gaseous PGMEA, name: 1-methoxy-2-propyl acetate
functional: ωB97X-D3(BJ)
Hirshfeld charge of the C atom with no attached H: 0.20 e